Simulation summary

Q: What does vdW-DF-cx give for Pt_Pd in tetragonal SrPd2GeP (space group I4mm, #107) (1 of 10 replaced) (remark: doubtful: it includes the strain energy of another functional's geometry)?
A: The substitution energy E_sub is 0.02 eV.

Task: estimate the HSE06 result for Ga_Zn (site 2 of 3) in orthorhombic Sr2Zn4AlSn3 (space group C222, #21) (1 of 12 replaced).
Answer: substitution energy E_sub 0.20 eV

Q: What does HSE06 give for Cl_S (next to 1 Re and 2 W) in a sheet of TaWReS6 (1 of 30 replaced)?
A: The substitution energy E_sub is 1.32 eV.

Q: What does r2SCAN give for Au_Cu in monoclinic Sr2Cu2Zn (space group C2/m, #12) (1 of 14 replaced)?
A: The substitution energy E_sub is -1.37 eV.

Task: estimate the PET-MAD-S 1.6 (machine-learned potential) result for Sn substituting for Ga in LaCu2Ga3 (space group P6/mmm) (1 in 18).
Answer: substitution energy E_sub 0.57 eV

Q: What does r2SCAN give for Ni substituting for Cu in YCuBC (space group P4/nmm) (1 in 8)?
A: The substitution energy E_sub is -0.50 eV.

Task: estimate the r2SCAN result for B_N in hexagonal Ti4SnSiN2 (space group P-6m2, #187) (1 of 8 replaced).
Answer: substitution energy E_sub 2.14 eV

Task: estimate the r2SCAN result for Bi substituting for Te (next to 2 Cd and 2 Mg) in MgCd3Te4 (space group Amm2) (1 in 16).
Answer: substitution energy E_sub 2.55 eV